crystal	system	method	remark	quadrupole coupling C_Q of ¹⁷O [MHz]	field-gradient asymmetry η
amorphous InGaZnO4 (cooled at 270 K/ps)	O atom (bonded to 2 Ga and 1 Zn; 3.74 Å from the defect) at interstitial H (charge +1; as a hydroxyl; nearest metals Ga at 2.3 Å, Ga at 2.7 Å, Zn at 2.7 Å, In at 2.8 Å and Zn at 3.0 Å)	r2SCAN meta-GGA	such values missed their lab check; a learned potential made the glass	4.24	0.74